Calculated properties

| Crystal | Case | Functional | Remark | Change in electron Schottky barrier height on polarization reversal (P away from minus toward the electrode) [eV] | Φn(P away from electrode) − Φn(P toward electrode), scaled to a thick film [eV] | Screening length λ_eff [Å] |
|---|---|---|---|---|---|---|
| short-circuited TiN(111)/wz-Al0.67Sc0.33N(0001)/TiN(111) heterostructure with each electrode terminated by its Ti plane | 16 cation planes in the film, cation-ordered with zigzag chains of the minority species, lattice mismatch taken up by straining the rock-salt TiN, sharp-interface monodomain model | r2SCAN+rVV10 | this method missed its lab check; the electrode is strained by up to 5.6%; includes any change in the interface's bonding | -1.12 | -1.07 | -0.044 |